Computed values

single Sn atom on S-deficient freestanding monolayer 1T-ZrS$_2$, with a closest pair of S atoms removed from the top and bottom surfaces, where it lands by r²SCAN+rVV10 (remark: the spin state depends on the k-mesh) -> Hirshfeld moment of Sn 0.01 μB, net spin moment 4 μB
shorted metal-ferroelectric-metal structure of Pca2_1 Hf$_{0.5}$Zr$_{0.5}$O$_2$(001) with O-terminated RuO$_2$(100) as top and bottom electrodes, 8 cation planes thick, ordered alloy, rutile RuO2 strained to fit the film, abrupt single-domain model, polarization counted from cubic fluorite, polarized from bottom to top, with one O vacancy in the outermost layer at the bottom interface, one per 79 Å², neutral cell, planes counted from the interface that the polarization points away from by r²SCAN+rVV10 (remark: not checked against measurements; the film became distorted at an interface) -> out-of-plane polar cation-anion offset in cation plane 2 0.13 Å, out-of-plane polar cation-anion offset in cation plane 3 0.21 Å, out-of-plane polar cation-anion offset in cation plane 4 0.21 Å, out-of-plane polar cation-anion offset in cation plane 5 0.21 Å, out-of-plane polar cation-anion offset in cation plane 6 0.21 Å, out-of-plane polar cation-anion offset in cation plane 7 0.20 Å
gas-phase dissociative ionization e⁻ + SiH2(nPr) → SiH2⁺ + nPr + 2 e⁻ by B2GP-PLYP-D3(BJ)//ωB97X-D3(BJ) (remark: not checked against measurements) -> thermochemical threshold energy at 0 K 11.54 eV
gaseous CrO2Cl(NH2), name: amidochlorodioxochromium by ωB97X-D3(BJ) -> Hirshfeld charge on the Cr atom 0.72 e, Hirshfeld charge on each O atom -0.27 e, Hirshfeld charge on the Cl atom -0.20 e, Hirshfeld charge on the amido ligand 0.02 e
OH-terminated amorphous SiO$_2$ (4.1 OH nm⁻²), bis(ethylcyclopentadienyl)ruthenium adsorbed on a full inhibitor layer of acetic acid (bound by AcOH + OH* → C2H3O2* + H2O; 3.4 per nm²), 1.45 nm² cell by optB88-vdW//r²SCAN+rVV10 (remark: not checked against measurements; one patch of a glass that a learned potential made; the slab has a lower form) -> molecular adsorption energy (negative if bound) -1.14 eV
aqueous-phase Ge–H bond breaking induced by HF$_2$⁻ in the GeH(SiH$_3$)F–H cluster representing SiGe, 3 further explicit waters, etchant at 1 mol/L, associative path by B3LYP-D4/C-PCM (remark: this method missed its lab check; ωB97M-V's barriers for Ge and SiGe are far above those from measured etch rates) -> Gibbs energy rise at 25 °C (between the two points that set ωB97M-V's barrier) 124.1 kJ/mol
surface reaction Ni(acac)2(ads) + O(ads) → Ni(CH$_3$C(O)CHC(CH$_2$)O)(acac)(ads) + OH(ads) on Ni(111), acac: acetylacetonate by optB88-vdW//rev-vdW-DF2 (remark: the same calculation in rev-vdW-DF2 missed its lab check; the barrier may be too low, as DFT didn't follow the whole path) -> activation barrier from the separately adsorbed reactants 0.79 eV
slab of Si(111) whose top-layer atoms are each capped with one H, etch step (*Si)3Si• + CH3F(g) → (*Si)3SiF + CH3(g) (the dangling bond taking F from CH3F), 1.15 nm² cell by HSE06-D3(BJ)//r²SCAN+rVV10 (remark: not checked against measurements) -> adsorption energy before reaction (negative if bound) -0.14 eV, reaction energy (from the separated reactants to the separated products) -0.79 eV, reaction energy (from the separated reactants to the adsorbed products, before desorption) -0.92 eV, desorption energy of the gaseous product 0.13 eV
β-Si3N4 [P63/m], N on Si's site, net spin 0 μB at charge -3 and 1 μB at charge -4, in a metastable form at charge -3 by DFT-r2SCAN (remark: a lower electronic state was found; one charge is never the lowest (negative U); the same atoms are lower as another defect; an unsure charge correction; one vibration describes it poorly; such values missed their lab check) -> Huang Rhys factor (charge -3, from the geometry of charge -4) 17, effective phonon energy (charge -3, along the -3/-4 configuration coordinate) 53 meV, effective phonon energy (charge -4, along the -3/-4 configuration coordinate) 55 meV, emission width at 0 K (hole capture at charge -4) 0.45 eV
Cl-terminated Ge(111), reaction SiH2Cl2(g) + Cl* → H* + SiHCl3(g) (exchange with a surface group; the two bonds swap partners) at a surface Ge atom, 1.25 nm² cell by HSE06-D3(BJ)//r²SCAN+rVV10 with a ωB97M-V cluster correction (remark: not checked against measurements) -> activation barrier (from the adsorbed state) 2.14 eV, transition-state energy (relative to the separated reactants) 1.85 eV, reverse barrier (from the adsorbed products) 2.53 eV, overall barrier (largest rise from any state to a later one, desorption included) 2.14 eV
Ir(111), with a quarter layer of O in fcc hollows (2×2), O atom (bonded to H and C, and to Ir of the surface; donating an H bond to O) of intact adsorbed acetylacetone (enol), coverage 0.98 per nm² by r²SCAN on r²SCAN+rVV10 geometries (remark: a bond of the surface opens) -> Bader charge of O (ground state) -1.09 e, Bader charge of O (with the core hole, counting its charge) -0.73 e, adsorbate's gain of Bader electrons with the core hole (which overstates the charge transfer) 0.57
C on O's site in a stack of amorphous HfO2 and amorphous SiO2 between TiN(001) electrodes with 1.7 more O per nm², 2.1 Å from the electrode's outer plane at interface 1 (with the amorphous HfO2), at a site bonded to 2 Hf + 1 Ti, 8.6×10¹³ per cm² by DFT-HSE06 (remark: one site in one model; includes a wider rearrangement of the stack; only its sign was checked against measurements) -> shift of the electron barrier (positive if the effective work function rises) 0.00 eV
bare W(110), reaction Hf(OiPr)4 → Hf(OiPr)3* + OiPr* (Hf(OiPr)4 = tetraisopropoxohafnium) at a full inhibitor layer of aniline (bound by aniline → C6H6N* + ½ H2; 2.0 per nm²), less one molecule per cell,, 1.48 nm² cell by optB88-vdW//r²SCAN+rVV10 (remark: not checked against measurements; an unconfirmed saddle) -> transition-state energy (relative to the separated reactants) -2.44 eV, activation barrier (from the adsorbed state) 0.60 eV, shift of the transition-state energy by the inhibitor (inhibited less uninhibited surface, each at its best site) 0.62 eV
conversion of (acac)Al(CH$_3$CH(CH$_2$)CH$_3$)2* to (acac)Al(CH$_3$CH(CH$_2$)CH$_3$)* plus CH$_3$CH(CH$_2$)CH$_3$* on CoAl(110) terminated by both Al and Co atoms, acac: acetylacetonate by r²SCAN+rVV10//rev-vdW-DF2 (remark: this method puts whole depositions too far uphill; the program warned about an electronic state; the slab's lower magnetic state isn't used) -> reaction energy (each species adsorbed separately) -0.84 eV
amorphous InGaZnO4 of low density (4.75 g/cm³), O atom (bonded to 1 In and 2 Ga at 1.84 to 2.18 Å), defect-free, quenched sample 2 by r²SCAN with semicore states (remark: such values missed their lab check; a learned potential made the glass) -> quadrupole coupling C_Q of ¹⁷O 4.10 MHz
reaction AlH(CH$_3$)$_2$(g) + SiH$_2$Cl$_2$(g) → Al(SiHCl$_2$)(CH$_3$)$_2$(g) + H$_2$(g) by transition-state theory with Eckart tunneling on r²SCAN-D4//ωB97X-D3(BJ) (remark: not checked against measurements) -> log10 of the rate constant in cm³ molecule⁻¹ s⁻¹ (100 °C, high-pressure limit) -24.9, log10 of the rate constant in cm³ molecule⁻¹ s⁻¹ (200 °C, high-pressure limit) -22.8, log10 of the rate constant in cm³ molecule⁻¹ s⁻¹ (300 °C, high-pressure limit) -21.3, log10 of the rate constant in cm³ molecule⁻¹ s⁻¹ (400 °C, high-pressure limit) -20.3